Simulation summary

With BEEF-vdW on rev-vdW-DF2 geometries, we obtain for an ordered monolayer of the carboxylic acid C11H5F17O2 (R-COOH → RCOO* + H*, R = 1H,1H,2H,2H-perfluorodecyl, H* on a surface anion) on unpassivated (110) face of rutile-structured TiO2 (3.49 molecules per nm², 2 per cell) (remark: not checked against measurements; sensitive to the slab's thickness; protons moved, so the layer isn't quite the equation's product) a reaction energy per molecule (from the uncoated surface and the gas, negative if favourable) of -2.00 eV.

Calculations on an ordered monolayer of the amine C8H19N (R-NH2 → RNH2*, R = octyl) on bare Al(111) (3.63 molecules per nm², 1 per cell) with r2SCAN+rVV10 on rev-vdW-DF2 geometries (remark: not checked against measurements; a thicker slab binds a little more weakly) yield a reaction energy per molecule (from the uncoated surface and the gas, negative if favourable) of -1.30 eV.